DFT results

Task: estimate the r²SCAN result for CuNa5As2 in P6_3/mmc, No. 194.
Answer: ΔE(VB1–VB2) 0.00 eV

Task: estimate the r²SCAN result for 8-manganese tetraphosphide.
Answer: ΔE(VB1–VB2) 0.00 eV

Q: What does r2SCAN+rVV10 give for ScLa3S6 in P2_1/m, No. 11?
A: The ΔE(VB1–VB2) is 0.29 eV.

Q: What does r²SCAN give for U2LaNa3N6 in C2/m, No. 12?
A: The ΔE(VB1–VB2) is 0.65 eV.

Q: What does r2SCAN+rVV10 give for La2SnCl2 in P-3m1?
A: The ΔE(VB1–VB2) is 0.00 eV.

Task: estimate the r2SCAN+rVV10 result for Rb3Cs2Cl5 in C2/m, No. 12.
Answer: ΔE(VB1–VB2) 0.00 eV

Q: What does r2SCAN+rVV10 give for HfTl2Br5Cl in I4mm, No. 107?
A: The ΔE(VB1–VB2) is 0.00 eV.

Q: What does r²SCAN give for Be2MgH6 in Ibam, No. 72?
A: The ΔE(VB1–VB2) is 0.00 eV.